DFT results

We ran DFT (PBEsol) on Te2MoO9 [P-3m1] (at 9 GPa) and found that its volumetric strain is -3.974 %.
We ran DFT (PBEsol) on BaHgF4 [R-3m] (at 4 GPa) and found that its volumetric strain is -4.532 %.
When RuZrSr<sub>2</sub>O<sub>6</sub> [P4/mmm] (at 8 GPa) is calculated with DFT (PBE), the volumetric strain is -4.759 %.
When Al<sub>5</sub>Rh<sub>4</sub>Co [P4/m] (at 5 GPa) is calculated with DFT (PBEsol), the volumetric strain is -2.247 %.
When Y<sub>3</sub>Si<sub>6</sub>N<sub>11</sub> [P4bm] (at 1.5 GPa) is calculated with DFT (PBE), the volumetric strain is -1.044 %.
When VGaS<sub>4</sub> [Cmmm] (at 7.5 GPa) is calculated with DFT (PBEsol), the volumetric strain is -6.920 %.
We ran DFT (PBEsol) on TaSi5Ge6 [P-4m2] (at 2 GPa) and found that its volumetric strain is -2.338 %.
We ran r2SCAN meta-GGA on V<sub>4</sub>HfC<sub>3</sub> [P6<sub>3</sub>/mmc] (at 5 GPa) and found that its volumetric strain is -2.141 %.
We ran DFT (PBEsol) on InCsO<sub>2</sub> [P6<sub>3</sub>/mmc] (at 16 GPa) and found that its volumetric strain is -11.83 %.
When Ti<sub>2</sub>LaCsS<sub>6</sub> [P-6m2] (at 4.5 GPa) is calculated with DFT (PBEsol), the volumetric strain is -6.400 %.
When K2CdHgCl6 [P4/mmm] (at 4.5 GPa) is calculated with DFT (PBEsol), the volumetric strain is -9.536 %.
We ran DFT (PBEsol) on ZrHf<sub>2</sub>Y [P-6m2] (at 1.5 GPa) and found that its volumetric strain is -1.691 %.
When NiPdFe<sub>2</sub> [P3m1] (at 5 GPa) is calculated with DFT (PBEsol), the volumetric strain is -2.315 %.
We ran r²SCAN+D3(BJ) on ReMoW<sub>2</sub>S<sub>8</sub> [P-6m2] (at 1 GPa) and found that its volumetric strain is -2.060 %.
When Al<sub>2</sub>FeLa<sub>3</sub>O<sub>9</sub> [P4/mmm] (at 12 GPa) is calculated with DFT (PBEsol), the volumetric strain is -5.158 %.
We ran DFT (PBE) on AlMnGd<sub>2</sub>O<sub>6</sub> [R-3] (at 4 GPa) and found that its volumetric strain is -2.156 %.
When Ge2SiC [R3m] (at 3 GPa) is calculated with DFT (PBE) (remark: doubtful), the volumetric strain is -3.603 %.
We ran rev-vdW-DF2 on manganese selenophosphate [R-3] (at 4 GPa) and found that its volumetric strain is -10.06 %.
When NbCrCSi [R3m] (at 4.5 GPa) is calculated with DFT (PBEsol), the volumetric strain is -2.152 %.
When Ti<sub>2</sub>YLaO<sub>6</sub> [P4/mmm] (at 6 GPa) is calculated with DFT (PBEsol), the volumetric strain is -2.751 %.
When ZrPbO<sub>2</sub>Se [P4/mmm] (at 10 GPa) is calculated with DFT (PBE) (remark: doubtful: the cell may not be fully relaxed), the volumetric strain is -8.399 %.
When Ti2Ag [I4/mmm] (at 1.5 GPa) is calculated with DFT (PBEsol), the volumetric strain is -1.175 %.
When MnCo3Ni [R3m] (at 6 GPa) is calculated with DFT (PBEsol), the volumetric strain is -2.333 %.
When Sn<sub>2</sub>In<sub>3</sub>Pd<sub>3</sub> [R3m] (at 4 GPa) is calculated with DFT (PBE), the volumetric strain is -6.444 %.